Calculated properties

We ran ωB97M-V//ωB97X-D3(BJ) on the gas-phase dissociation CoCp(C2Me2)⁺ → CoCp⁺ + MeC≡CMe (C2Me2: 2-butyne) (remark: not checked against measurements) and found that its E$_{diss}$ at 0 K is 2.12 eV.
When a scandium–vacancy defect pair (ScHf–VO) in ordered Hf$_{0.5}$Zr$_{0.5}$O$_2$ in Pc (2Hf+2Zr-coordinated O site (mean 2.19 Å), net spin polarization 1 μB in the 0 charge state and 0 μB in the -1 charge state, 0 state taken in its metastable configuration) is calculated with DD-r2SCAN (remark: the host also self-traps holes; such values missed their lab check), the vertical PL energy, valence band hole captured by the defect at q = -1 is 3.55 eV and the optical ionization energy (vertical) for hole detrapping from charge 0 is 5.42 eV.
We ran RPBE//rev-vdW-DF2 on the reaction AlH(Me-amd)* → AlH* + Me-amd* on Co(0001) (Me-amd: N,N'-dimethylacetamidinate) and found that its reaction barrier measured from the adsorbed reactant is 2.10 eV.
When tetragonal (P42/nmc) ZrO$_2$:Y with Y at a cation-site fraction of 12.5% and compensating V_O at an O-site fraction of 3.12% (-2% biaxial strain relative to the polar phase's (001) plane, lowest-energy orientation for this phase, one Zr$_{28}$Y$_4$O$_{62}$ SQS cell) is calculated with r2SCAN+rVV10 (remark: not checked against measurements), the direction-averaged optical permittivity is 4.95.
We ran r²SCAN on a calcium-for-boron substitution (CaB) in Al$_7$BN$_8$ in Cm (chemically ordered alloy) and found that its Bader charge of the Ca atom in charge state -1 is 1.43 e.
When the H-transfer step from adsorbed CH$_3$CH$_2$CH$_2$CH to the Rh(100) surface, CH$_3$CH$_2$CH$_2$CH* → CH$_3$CH$_2$CH$_2$C* + H* is calculated with harmonic transition-state theory on optB88-vdW//rev-vdW-DF2 (remark: the same calculation in rev-vdW-DF2 missed its lab check on barriers), the log10 k$_f$(200 °C) in s⁻¹ is 12.8, the log10 k$_f$(300 °C) in s⁻¹ is 12.9, the log10 k$_f$(400 °C) in s⁻¹ is 12.9 and the 300 °C reverse rate constant per site at unit coverages, log10(k/s⁻¹) is 5.3.
When an N atom (bonded to 2 C and Zr; one of 2 alike) of intact adsorbed ZrCp(NMe2)3 on pristine GaAs (110) facet (at a coverage of 0.74/nm²) is calculated with r2SCAN on r2SCAN+rVV10 geometries, the ground-state Bader charge of N is -1.27 e, the atoms-in-molecules (AIM) charge on N with the core vacancy present and its charge counted is -1.21 e, the screening electrons gained by the adsorbate with the core hole (Bader count, which overstates charge transfer) is 0.21 and the highest minus lowest initial-state N 1s core-level shift (CLS) among like atoms is 0.32 eV.
We ran r2SCAN+rVV10 on wz-AlN:Mg,Hf with 16.7% Mg and 16.7% Hf as percentages of all cation sites ((0001) film, 0% biaxial strain, Al$_{32}$Mg$_8$Hf$_8$N$_{48}$ SQS cell, homogeneous polarization switching via the h-BN-like structure) and found that its mean anion displacement between the two polarization states, relative to the cations is 1.106 Å and its effective charge per anion over the polarization reversal path is -3.00 e.
We ran RPBE on Cl at a vacancy trap site in Fe in Im$\bar{3}$m (ferromagnetic phase exposed to Cl$_2$ at 1 bar, equilibrated vacancy population, in the absence of compound formation) (remark: not checked against measurements) and found that its base-10 logarithm of the solid solubility of chlorine at 100 °C in atoms per matrix atom is -38.7, its base-10 logarithm of the solid solubility of chlorine at 400 °C in atoms per matrix atom is -22.6 and its base-10 logarithm of the solid solubility of chlorine at 800 °C in atoms per matrix atom is -15.1.
When the band of the Mo-O stretch of O bonded to Mo (one mode per cell) at the reacting site after the step MoOCl4 → MoOCl3* + Cl* on adsorbate-free Cu(111) (0.9 nm² supercell) is calculated with r2SCAN+rVV10 (remark: the product may have lower forms), the mean bond length ⟨r⟩ of the stretching bonds is 1.666 Å and the bond-parallel Cartesian force constant k$_∥$ between the two bonded atoms is 49.1 eV/Å².
When interstitial Si in InAl3As4 in P-43m (an ordered alloy, in the growth that favours it most, with chemical potentials relative to the elements of 0 eV for Si) is calculated with r2SCAN with HSE06 band edges (remark: a lower state may be missing; the guest may have taken a host atom's site; an unsure finite-size correction; not checked against measurements), the formation energy (charge +4, Fermi level at VBM) is 1.23 eV.
When one F atom replacing one O atom in amorphous In-Ga-Zn oxide (In:Ga:Zn atomic ratio 1:2:1) (original site bonds O–Ga 1.84 Å, O–Zn 1.92 Å, O–In 2.10 Å, E$_F$ = E$_{CBM}$, chemical potentials from ½F$_2$ and ½O$_2$) is calculated with DD-PBE0 (remark: a learned potential made the glass; not checked against measurements; one site in one model; includes a lasting rearrangement of the glass), the charged-state formation energy (q = +1) is -0.42 eV.
When a zinc-for-hafnium substitution (ZnHf) in HfSiO$_4$ in I4$_1$/amd (N↑ − N↓ equivalent to 1 μB at q = -1 and 0 μB at q = -2) is calculated with HSE (remark: one charge is never the lowest (negative U); such values missed their lab check), the Franck–Condon relaxation energy in charge state -1 after a vertical transition from charge state -2 is 0.81 eV, the HR factor, q = -1, starting at the q = -2 geometry is 21, the effective vibrational energy ħΩ of the charge -1 state along the -1/-2 configuration coordinate is 28 meV, the Franck–Condon relaxation energy in charge state -2 after a vertical transition from charge state -1 is 1.32 eV, the HR factor, q = -2, starting at the q = -1 geometry is 34 and the effective vibrational energy ħΩ of the charge -2 state along the -1/-2 configuration coordinate is 33 meV.
When gaseous SiCl3(iPr-amd) (name: trichloro(N,N'-diisopropylacetamidinato)silane) is calculated with ωB97M-V//ωB97X-D3(BJ), the r.m.s. radius of the attached electron's orbital in the geometry-optimised anion is 1.9 Å.
We ran DD-PBE0 on HSE06 geometries on a tin–vacancy defect pair (SnGa–VGa) in wurtzite GaN in P6$_3$mc (charge 0, spin 1, about Cs symmetry, nucleus: N with 3 Ga at 1.87 to 1.88 Å, 3.51 Å from the atom with the most spin) and found that its ¹⁴N Fermi contact hyperfine constant is 3.92 MHz, its dipolar hyperfine coupling T of ¹⁴N (A∥ = A$_{iso}$ + 2T) is 1.64 MHz, its ¹⁴N nuclear quadrupole coupling constant is -1.83 MHz and its integrated spin magnetization in the atom's Voronoi volume is 0.066 electrons.
We ran DD-r2SCAN on a carbon-for-oxygen substitution (CO) in hexagonal La$_2$O$_3$ (N↑ − N↓ equivalent to 1 μB at q = +5 and 0 μB at q = +4, higher-lying local minimum at q = +5) (remark: it has rearranged away from the named sites; one charge is never the lowest (negative U); an unsure charge correction; the host also self-traps holes; such values missed their lab check) and found that its optical ionization energy (vertical) for hole detrapping from charge +5 is 2.74 eV.
We ran HSE on a sulfur–vacancy defect pair (SC–VC) in 4H-SiC (4H polytype, charge +1, spin 1/2, on the hexagonal site of C and the quasi-cubic site of C, about Cs symmetry, nucleus: C with 4 Si at 1.85 to 1.89 Å, 1.89 Å from the atom with the most spin, mean of 2 alike) and found that its A$_{iso}$(¹³C) is 6.37 MHz, its b(¹³C) (where A∥ = a + 2b) is 2.00 MHz, its integrated spin magnetization in the atom's Voronoi volume is 0.018 electrons, its PAW-sphere s spin population of the atom is 0.001 electrons and its l = 1 component of the spin population in the atom's PAW sphere is 0.008 electrons.
We ran HSE on O on Sb's site in GaAlSb2 in P-4m2 (an ordered alloy) (remark: this method missed its lab check) and found that its upper limit of the stable charge-state range is 1 e and its lowest value of q among the stable charge states is -1 e.
When the aqueous conversion of [Ce(NO3)(H2O)8]³⁺ (tricapped trigonal prismatic, singlet, ligand bound by 1 O) to [Ce(NO3)(H2O)6]³⁺ (dodecahedral, singlet, ligand bound by 2 O) (balanced by liquid water; ligand, in any protonation state: nitrate) is calculated with LC-ωPBE-D3(BJ)/SMD//B3LYP-D4 with no outer waters (remark: not checked against measurements), the ΔG⦵ at 25 °C is -18.0 kJ mol⁻¹.
When a lutetium–tungsten defect pair (LuHf–WHf) in monoclinic HfO$_2$ in P2$_1$/c (charge 0, spin 1/2, about C1 symmetry, nucleus: Hf with 7 O at 2.04 to 2.23 Å, 3.41 Å from the atom with the most spin) is calculated with HSE, the integrated spin magnetization in the atom's Voronoi volume is 0.006 electrons, the PAW-sphere s spin population of the atom is 0.001 electrons, the l = 1 component of the spin population in the atom's PAW sphere is 0.001 electrons and the N$_d$↑ − N$_d$↓ in the atom's PAW sphere is 0.004 electrons.
We ran RPBE on diffusion of the pair of substitutional Cl and a vacancy on Si sites along the (110) twin boundary in MnP-type NiSi (remark: not checked against measurements; a path might leave an antisite behind) and found that its E$_m$ along [001] is 1.84 eV, its E$_m$ along [1$\bar{1}$0] is 1.84 eV, its lowest activation energy for migration along the boundary minus that in the bulk is 0.57 eV and its migration barrier in the easiest direction minus the bulk's, plus the segregation energy is -0.57 eV.
We ran B3LYP-D4/C-PCM with no outer waters on the [Ce(NCS)(H$_2$O)$_7$]²⁺ complex in water (dodecahedral, doublet, ligand bound by 1 N; ligand, in any protonation state: thiocyanate) and found that its highest normal-mode frequency (harmonic) is 3838 cm⁻¹.
We ran HISS on a calcium-for-gallium substitution (CaGa) in monoclinic Ga$_2$O$_3$ (Ga site with O coordination number 6 and average bond distance 2.00 Å, supercell moment 2 μB for charge +1, 1 μB for charge 0, metastable atomic arrangement for charge 0) (remark: the host also self-traps holes; such barriers missed their lab check, and real ones can be far lower) and found that its classical thermal barrier for hole capture from the 1D configuration-coordinate model, starting charge state 0 is 0.02 eV and its non-radiative hole-capture barrier by Marcus theory, starting from charge state 0 is 0.02 eV.
We ran HSE on the Si dangling bond with one Ge and two O back-bonds close to the interface between a SiO$_2$ overlayer and Ge(001) (in the amorphous SiO$_2$, 1.1 Å away from interface 2) (remark: one site in one model) and found that its net spin moment of the cell at charge 0 is 1 μ_B, its nearest-neighbor distance of the Si atom, to O, charge state 0 is 1.607 Å, its intrinsic atomic orbital (IAO) partial charge of Si in charge state 0 is 1.03 e and its largest Hirshfeld-projected spin on any one atom, an Si atom, charge state 0 is 0.53 μ_B.
We ran detailed balance with unit sticking on optB88-vdW//rev-vdW-DF2 on Co(Me-amd)2 adsorbed on Co/Si-terminated CoSi2(110) (Me-amd: N,N'-dimethylacetamidinate) (remark: the same calculation in rev-vdW-DF2 missed its lab check on binding energies) and found that its log10 of the desorption rate constant in s⁻¹ at 200 °C is -11.7, its log10 of the desorption rate constant in s⁻¹ at 300 °C is -5.3 and its log10 of the desorption rate constant in s⁻¹ at 400 °C is -0.9.
When BAs (F-43m) with Si on 3.12% of the B sites (1.1×10²¹ cm⁻³) (periodic array of neutral dopants, at the undoped r2SCAN lattice) is calculated with r²SCAN (remark: the same calculation in HSE06 missed its lab check), the relative shift in the optical (conductivity) effective mass caused by the spin–orbit interaction (undoped host, rigid-band model, matched electron concentration) is 0.0 %.
When gaseous NiHCl2I is calculated with PBE0-D3(BJ)//ωB97X-D3(BJ) (remark: spin-contaminated; a species has a lower, rearranged form), the singlet–triplet splitting E(T) − E(S) is 1.1 kJ mol⁻¹.
When a carbon interstitial defect (C$_{i}$) in HfN in Fm$\bar{3}$m (C on the N site with the host atom pushed off it, p(CH$_4$) = p(H$_2$) = 1 bar, assuming no compound formation) is calculated with r2SCAN+rVV10 on rescaled r2SCAN geometries (remark: not checked against measurements), the log10 of the equilibrium concentration of dissolved C in atoms per host atom at 100 °C is -60.7, the log10 of the equilibrium concentration of dissolved C in atoms per host atom at 400 °C is -31.0 and the log10 of the equilibrium concentration of dissolved C in atoms per host atom at 800 °C is -16.9.
When gaseous Bi(OH)2 (name: dihydroxobismuth) is calculated with binary-encounter-Bethe (BEB) theory on G0W0 levels//ωB97X-D3(BJ) (remark: this method missed its lab check), the peak total electron-impact ionisation cross-section is 8.87 Å².
When Cr on Y's site in YAG (Y3Al5O12) in Ia-3d is calculated with HSE (remark: this method missed its lab check on levels), the FWHM at 300 K of the luminescence from hole capture by a centre of charge -1 is 0.78 eV.
We ran r²SCAN on Pca2₁ ZrO$_2$ with Sc on 12.5% and W on 6.25% of the cation sites (fully relaxed, one Zr$_{26}$Sc$_4$W$_2$O$_{64}$ SQS, uniform shift-across (SA) switching path through Pbcm, O passing through the cation planes) (remark: not checked against measurements) and found that its transition-state energy for polarization switching, relative to the initial polar state is 157.0 meV per formula unit, its energy difference between the reversed and initial states at fixed dopant positions is 0.1 meV per formula unit and its half of the polarisation reversal 2P_s along the c-axis is 72.5 μC/cm2.
When gaseous SiCl2(NH3) (name: amminedichlorosilicon) is calculated with binary-encounter-Bethe (BEB) theory on G0W0 levels//ωB97X-D3(BJ) (remark: not checked against measurements), the incident electron energy at maximum ionization cross section is 64 eV.